1. SiGe2N4 [P21/m]: SCAN calculated smallest direct gap 3.365 eV
2. Zr8CN2 [C2/m], (010) slab, 11.5 Å slab: r2SCAN mean distance to the nearest neighbour 2.190 Å, distance between the film's outermost nuclei 10.87 Å, shortest distance between two atoms 2.135 Å
3. zincblende SiGe: HSE06 calculated widest gap near the Fermi level 1.253 eV, calculated gap between filled and empty levels 1.253 eV; vs experimental value: Si0.5Ge0.5 (alloy, amorphous): optical gap = 1.43 eV (film, hydrogenated a-Si,Ge:H, about 50 at.% Ge, magnetron sputtered, Tauc plot)
4. Bi2Sb4Se3Te6 [P3m1], v_Te^{0} center (site 1 of 6), supercell size: 45 atoms: HISS calculated widest gap near the Fermi level 0.305 eV, calculated gap between filled and empty levels 0.305 eV
5. Si11C [Pmm2], Sn_Si center (site 5 of 7), on 1 of 44 sublattice sites: vdW-DF-cx (remark: doubtful: it includes the strain energy of another functional's geometry) substitution energy 0.88 eV
6. Au2AgZn [P4/mmm]: AM05 density of states within about 0.4 eV of the Fermi level 0.255 states/eV per atom
7. TiCu2, (10-10) surface slab, ≈7 Å thick, Cu → Ir substitution at the outermost Cu sites: MS1 work function 5.14 eV
8. Y2MnS4 [I41/amd], Zr_Y center, on 1 of 8 sublattice sites: HSE06 (remark: doubtful: the moment doesn't fit the electron count, so bands are partly filled on this k-mesh) calculated widest gap near the Fermi level 1.762 eV, calculated gap between filled and empty levels 0.000 eV, net spin moment of the cell 19.5 μB, largest spin moment on one atom 4.497 μB
9. Y3PdZn3Si2 [P31m], Zn_Si^{0} center, 27-atom simulation cell, with respect to the elemental phases: PET-OMAD-S (machine-learned potential) defect formation energy 1.19 eV
10. Cu3Ge [P63/mmc]: HSE12s calculated band gap 0.00 eV
11. La6Rh2CoAu [R3], v_La^{0} center (site 1 of 2), supercell size: 30 atoms: HISS density of states within about 0.4 eV of the Fermi level 0.620 states/eV per atom
12. Sc5Si6 [P2/m], Hf_Sc center (site 2 of 3), on 1 of 20 sublattice sites: r2SCAN substitution energy 0.14 eV